{"compound": "CsNaPdBi2", "space_group": "Cmcm", "method": "r2SCAN+rVV10", "enthalpy of formation [eV/atom]": -0.44}
{"compound": "Ba3S4I2", "space_group": "C2/c", "method": "r2SCAN+rVV10", "enthalpy of formation [eV/atom]": -1.85}
{"compound": "CaNiAlSi2", "space_group": "I-4m2", "method": "r2SCAN", "enthalpy of formation [eV/atom]": -0.53}
{"compound": "LiGdAuAl", "space_group": "F-43m", "method": "r2SCAN", "enthalpy of formation [eV/atom]": -0.61}
{"compound": "Sr2Rh5B4", "space_group": "Fmmm", "method": "r2SCAN", "enthalpy of formation [eV/atom]": -0.64}
{"compound": "Tl2ThAs2O6", "space_group": "C2/m", "method": "r2SCAN+rVV10", "enthalpy of formation [eV/atom]": -1.94}
{"compound": "Ti2VIr", "space_group": "Fm-3m", "method": "r2SCAN", "enthalpy of formation [eV/atom]": -0.67}
{"compound": "Sr2Tc2Ge2N", "space_group": "C2/m", "method": "r2SCAN", "enthalpy of formation [eV/atom]": -0.62}
{"compound": "MgAgGa", "space_group": "I4mm", "method": "r2SCAN", "enthalpy of formation [eV/atom]": -0.10}
{"compound": "Na2ErSbTe4", "space_group": "P2/m", "method": "r2SCAN+rVV10", "enthalpy of formation [eV/atom]": -1.04}
{"compound": "Na4Y3PaSe8", "space_group": "R-3m", "method": "r2SCAN+rVV10", "enthalpy of formation [eV/atom]": -1.85}
{"compound": "HfRuAl", "space_group": "Cmcm", "method": "r2SCAN", "enthalpy of formation [eV/atom]": -0.69}